## (110) surface of niobium carrying 0.8 Cl per nm² on the terrace, etch step *NbCl2 + *Cl → NbCl3(g) (the Nb is an adatom, and takes Cl from the terrace), surface unit cell of 1.23 nm²
transition-state theory on r²SCAN+rVV10 results
remark: not checked against measurements; a higher saddle may lie on the way; the products lie above the transition state; the saddle may be that of another motion
log10 k for crossing the barrier at 25 °C (k in s⁻¹): 1.4
log10 k for crossing the barrier at 250 °C (k in s⁻¹): 6.1
log10 k for crossing the barrier at 600 °C (k in s⁻¹): 8.6

## (101)-oriented α-cristobalite SiO2 with 4.9 single surface silanol groups per square nanometer, etch step (*O)3SiH + HF(g) + H2O(g) → (*O)2SiHF + *OH + H2O(g) (HF breaking the Si-O back bond, with H2O as the proton's relay), 1.63 nm² supercell
transition-state theory on HSE06-D3(BJ)//r²SCAN+rVV10 with a CCSD(T) cluster correction results
remark: r2SCAN+rVV10 missed its lab check on barriers; the products lie above the transition state
log10 of the elementary-step rate constant in s⁻¹ from the adsorbed state at T = 25 °C: -9.9
log10 of the elementary-step rate constant in s⁻¹ from the adsorbed state at T = 250 °C: -0.8
log10 of the elementary-step rate constant in s⁻¹ from the adsorbed state at T = 600 °C: 4.1

## GaN(10-10) facet whose top Ga atoms each carry one OH and whose top N atoms each carry one H, etch step *Ga + *OH + HCl(g) + H2O(g) → *Ga-Cl + H2O(g) + H2O(g) (HCl turning OH into H2O, with H2O as the proton's relay), 0.99 nm² supercell
transition-state theory on RPBE//r²SCAN+rVV10 results
remark: not checked against measurements; the products lie above the transition state
log10 of the rate constant of crossing the barrier in s⁻¹ (from an intermediate, 25 °C): 7.4

## (0001) surface of β-Si3N4 covered by 6.0 NH2 and 6.0 NH per nm², reaction N-H* + Zr(NEtMe)4 → N-Zr(NEtMe)3* + HNEtMe (first ligand exchange), surface cell area 1.50 nm²
transition-state theory on ωB97M-V//r²SCAN+rVV10 results
remark: r2SCAN+rVV10 missed its lab check on barriers
log10 k_ads→TS (k in s⁻¹) at 100 °C: 2.2
log10 k_ads→TS (k in s⁻¹) at 200 °C: 4.4
log10 k_ads→TS (k in s⁻¹) at 300 °C: 5.8
log10 k_ads→TS (k in s⁻¹) at 400 °C: 6.8